Within r2SCAN+rVV10, a Zr atom (bonded to 3 N and 5 C) of intact adsorbed ZrCp(NMe2)3 on bare Ru(0001) slab (areal coverage of 0.99 per square nanometer) is found to have a Zr–N bond length of 2.20 angstrom, a shortest Zr-C bond distance of 2.64 angstrom, a Zr-C bond length (max) of 2.69 angstrom and a height h above the top non-H atom of the adsorbate-free slab of 2.7 angstrom.